{"formula": "Hg3SSeTe", "sg": "Imm2", "xc": "TPSS", "calculated band gap [eV]": 0.00}